rhombohedral CO2 [R-3m, no. 166], P = 1.5 GPa by HSE06+D3 (remark: doubtful: two programs disagree under rVV10) → calculated smallest direct gap 9.433 eV
C12H12N2Te2 [P-1], at 3 GPa by rVV10 → calculated smallest direct gap 0.994 eV
orthorhombic TiSe3 [Cmcm, no. 63], under biaxial strain of +1.2% in the (010) plane by vdW-DF2 (remark: doubtful: the gap is so narrow that the bands may be crossed or inverted) → calculated smallest direct gap 0.132 eV
orthorhombic Nb2MoO8 [Cmm2, no. 35], under biaxial strain of +2% in the (001) plane by HSE06 → calculated smallest direct gap 2.894 eV, mean in-plane stress, positive in tension 9.693 GPa